When Zr_Ti substitutional defect at the Si0.5Ge0.5(001)/C49-TiSi2(010) interface (1.62×10¹⁴ cm⁻²) is calculated with HSE06 hybrid DFT (remark: an idealized interface; the same calculation in r2SCAN failed its lab check), the dopant segregation energy, C49-TiSi2 bulk to interface is -0.38 eV and the electron barrier change due to interface doping, ΦBn(doped) − ΦBn(clean) is -0.02 eV.
We ran HSE06 hybrid DFT on F in an interfacial interstitial site of the Ge-on-Si(001) heterostructure (1.69×10¹⁴ cm⁻²) and found that its energy change on moving the impurity from bulk silicon to the interface is -0.08 eV, its energy change on moving the impurity from bulk germanium to the interface is -0.09 eV and its partitioning energy (bulk Ge minus bulk Si) is 0.01 eV.
When O in place of P at the interface of Au(001) on InP(001) (0.72×10¹⁴ per cm²) is calculated with r2SCAN meta-GGA (remark: an idealized interface; this method failed its lab check on Si and Ge), the ΔE_seg (InP bulk → interface) is -0.74 eV and the electron barrier change due to interface doping, ΦBn(doped) − ΦBn(clean) is -0.10 eV.
We ran r2SCAN meta-GGA on Te substituting for As at the In0.5Al0.5As/In0.5Ga0.5As(001) heterointerface (0.72×10¹⁴ cm⁻²) and found that its ΔE_seg (In0.5Ga0.5As bulk → interface) is 0.07 eV and its ΔE_seg (In0.5Al0.5As bulk → interface) is -0.26 eV.
When an interstitial hydrogen atom at the interface of Al0.25Ga0.75As grown on (001)-oriented GaAs (1.56×10¹⁴ cm⁻²) is calculated with r2SCAN meta-GGA, the ΔE_seg (GaAs bulk → interface) is -0.05 eV, the ΔE_seg (Al0.25Ga0.75As bulk → interface) is 0.00 eV and the E(dopant in Al0.25Ga0.75As) − E(dopant in GaAs) is -0.05 eV.
We ran r2SCAN meta-GGA on nitrogen impurity on the Si site at an abrupt Si(111)/SiO2 interface (0.65×10¹⁴ cm⁻²) (remark: another sort of site lies lower; an idealized interface; this method failed its lab check) and found that its energy change on moving the impurity from bulk silicon to the interface is -1.07 eV.
When P on the shared Ge/Si sublattice at the interface of CoSi2(001) with Si0.5Ge0.5(001) (1.62×10¹⁴ cm⁻²) is calculated with r2SCAN meta-GGA (remark: the contact is strongly strained; an idealized interface; this method failed its lab check), the ΔE_seg (Si0.5Ge0.5 bulk → interface) is -1.10 eV, the ΔE_seg (CoSi2 bulk → interface) is -0.60 eV and the E(dopant in CoSi2) − E(dopant in Si0.5Ge0.5) is -0.50 eV.
When interstitial Cl at the TiSi(010)/Si(110) interface (0.8×10¹⁴ cm⁻²) is calculated with r2SCAN meta-GGA (remark: another sort of site lies lower; the contact is strongly strained; an idealized interface; this method failed its lab check), the energy change on moving the impurity from bulk silicon to the interface is -1.99 eV and the ΔE_seg (TiSi bulk → interface) is -3.94 eV.
When Te in place of As or P at the interface of In0.5Al0.5As on InP(001) (1.43×10¹⁴ per cm²) is calculated with HSE06 hybrid DFT, the ΔE_seg (InP bulk → interface) is -0.01 eV, the ΔE_seg (In0.5Al0.5As bulk → interface) is -0.08 eV and the E(dopant in In0.5Al0.5As) − E(dopant in InP) is 0.07 eV.
We ran r2SCAN meta-GGA on TiN(001)/Si(001) interface with interstitial O (0.67×10¹⁴ cm⁻²) (remark: the contact is strongly strained; an idealized interface; this method failed its lab check) and found that its energy change on moving the impurity from bulk silicon to the interface is -1.63 eV and its ΔE_seg (TiN bulk → interface) is -5.61 eV.
When Al in place of Si at the interface of CoSi2(001) on Si(001), sevenfold (0.84×10¹⁴ per cm²) is calculated with r2SCAN meta-GGA (remark: another sort of site lies lower; the contact is strongly strained; an idealized interface; this method failed its lab check), the energy change on moving the impurity from bulk silicon to the interface is -1.01 eV and the ΔE_seg (CoSi2 bulk → interface) is -0.14 eV.
We ran r2SCAN meta-GGA on an interstitial fluorine atom at the interface of In0.25Ga0.75N grown on (0001)-oriented GaN (0.95×10¹⁴ cm⁻²) and found that its ΔE_seg (GaN bulk → interface) is -0.58 eV and its ΔE_seg (In0.25Ga0.75N bulk → interface) is 0.06 eV.
We ran HSE06 hybrid DFT on F as an interstitial at the interface of Si on Si0.75Ge0.25(001) (1.66×10¹⁴ per cm²) (remark: the alloy is an ordered stand-in) and found that its ΔE_seg (Si0.75Ge0.25 bulk → interface) is -0.07 eV, its energy change on moving the impurity from bulk silicon to the interface is -0.02 eV and its energy of transfer from bulk Si0.75Ge0.25 to bulk silicon is -0.06 eV.
When O in place of As at the interface of Ag(110) on GaAs(110) (2.2×10¹⁴ per cm²) is calculated with HSE06 hybrid DFT (remark: an idealized interface; the same calculation in r2SCAN failed its lab check on Si and Ge), the ΔE_seg (GaAs bulk → interface) is -1.45 eV and the electron barrier change due to interface doping, ΦBn(doped) − ΦBn(clean) is -0.09 eV.
When an interstitial hydrogen atom at the interface of In0.25Ga0.75N grown on (0001)-oriented GaN (2.85×10¹⁴ cm⁻²) is calculated with HSE06 hybrid DFT, the ΔE_seg (GaN bulk → interface) is -0.58 eV, the ΔE_seg (In0.25Ga0.75N bulk → interface) is -0.04 eV and the E(dopant in In0.25Ga0.75N) − E(dopant in GaN) is -0.54 eV.
When substitutional Te on the N site at the Pd(001)/GaN(0001) interface (1.42×10¹⁴ cm⁻²) is calculated with HSE06 hybrid DFT (remark: the reference site may not be converged; an idealized interface; the same calculation in r2SCAN failed its lab check on Si and Ge), the ΔE_seg (GaN bulk → interface) is -3.64 eV.
When C54-TiSi2(010)/Si(001) interface with Ni substituted for Ti (0.67×10¹⁴ cm⁻²) is calculated with r2SCAN meta-GGA (remark: another sort of site lies lower; the contact is strongly strained; an idealized interface; this method failed its lab check), the dopant segregation energy, C54 TiSi2 bulk to interface is -1.39 eV.
We ran HSE06 hybrid DFT on Sn substituting for Si at the CoSi2(001)/Si(001) interface with a half monolayer of Co (1.69×10¹⁴ cm⁻²) (remark: the contact is strongly strained; an idealized interface; the same calculation in r2SCAN failed its lab check) and found that its energy change on moving the impurity from bulk silicon to the interface is -0.34 eV, its ΔE_seg (CoSi2 bulk → interface) is -1.15 eV and its partitioning energy (bulk CoSi2 minus bulk Si) is 0.81 eV.
When substitutional Ge on the Ga site at the Pt(001)/GaN(0001) interface (0.71×10¹⁴ cm⁻²) is calculated with r2SCAN meta-GGA (remark: the reference site may not be converged; an idealized interface; this method failed its lab check on Si and Ge), the ΔE_seg (GaN bulk → interface) is -1.36 eV.
When H as an interstitial at the interface of Mo(110) on 4H-SiC(0001) (1.22×10¹⁴ per cm²) is calculated with HSE06 hybrid DFT (remark: the contact is strongly strained; the reference site may not be converged; a lone dopant may differ; an idealized interface; the same calculation in r2SCAN failed its lab check on Si and Ge), the segregation energy from bulk 4H-SiC is -2.96 eV, the energy change on moving the impurity from bulk molybdenum to the interface is -0.90 eV and the partition energy, bulk Mo minus bulk 4H-SiC is -2.06 eV.
When C49-TiSi2(010)/Si(001):Te_Si, interface site (0.84×10¹⁴ cm⁻²) is calculated with r2SCAN meta-GGA (remark: the contact is strongly strained; an idealized interface; this method failed its lab check), the energy change on moving the impurity from bulk silicon to the interface is -2.36 eV and the dopant segregation energy, C49-TiSi2 bulk to interface is -2.86 eV.
We ran HSE06 hybrid DFT on H as an interstitial at the interface of Pt(311) on GaN(10-10) (2.02×10¹⁴ per cm²) (remark: the contact is strongly strained; the reference site may not be converged; a lone dopant may differ; an idealized interface; the same calculation in r2SCAN failed its lab check on Si and Ge) and found that its ΔE_seg (GaN bulk → interface) is -3.44 eV, its energy change on moving the impurity from bulk platinum to the interface is -1.65 eV and its energy of transfer from bulk GaN to bulk platinum is -1.79 eV.
When Mo in place of Co at the interface of CoSi2(001) on Si(001), with half a plane of Co (1.69×10¹⁴ per cm²) is calculated with r2SCAN meta-GGA (remark: another sort of site lies lower; the contact is strongly strained; a lone dopant may differ; an idealized interface; this method failed its lab check), the ΔE_seg (CoSi2 bulk → interface) is -0.70 eV.
When S substituting for As at the Al0.5Ga0.5As/GaAs(001) heterointerface (1.56×10¹⁴ cm⁻²) is calculated with HSE06 hybrid DFT, the ΔE_seg (GaAs bulk → interface) is -0.16 eV, the ΔE_seg (Al0.5Ga0.5As bulk → interface) is 0.01 eV and the E(dopant in Al0.5Ga0.5As) − E(dopant in GaAs) is -0.17 eV.